Computed values

## GaPd3Sn2 (Cmcm)
r2SCAN results
bare conduction-electron plasma energy E_p: 6.05 eV
smallest eigenvalue of the unscreened plasma frequency tensor: 5.50 eV
lowest volume plasmon energy E_p: 11.59 eV
Q_LSP (−ε′/ε″) at 633 nm: 0.82
α_s (opaque sample): 32 %
VLT (10 nm film): 34 %